First-principles data

- Ni1 Pt1 Sb2 Y2 (space group P-4m2): SevenNet-l3i5 (machine-learned potential) bulk modulus K 96 GPa
- lithium thiogallate (space group P-3m1): PBEsol bulk modulus K 64 GPa
- ZnO (space group F-43m): rigid-ion Morse (force field) bulk modulus K 152 GPa; vs measured: ZnO (wurtzite, P63mc): bulk modulus 142.4 GPa
- Co1 Fe2 Ni2 (space group I4mm): MEAM (force field) bulk modulus K 189 GPa
- Au7 Cu1 (space group Fm-3m): MACE-MPA-0 (machine-learned potential) bulk modulus K 133 GPa
- C1 N2 Zr3 (space group P6322): PBEsol bulk modulus K 252 GPa
- Al4 As3 Ga2 Sb3 (space group Pm): r2SCAN+D3(BJ) bulk modulus K 66 GPa
- In3 S1 Se1 Te1 (space group P3m1): PET-OMat-S (machine-learned potential) bulk modulus K 41 GPa
- Cd1 O8 Sn2 Zn3 (space group Pm): MACE-MPA-0 (machine-learned potential) bulk modulus K 132 GPa
- Mo1 O4 Si1 (space group Cmmm): MACE-MPA-0 (machine-learned potential) bulk modulus K 228 GPa
- Al2 Ga1 In1 Se6 (space group R3): PBEsol bulk modulus K 74 GPa
- O8 Ti1 Zr3 (space group C222): PBE bulk modulus K 174 GPa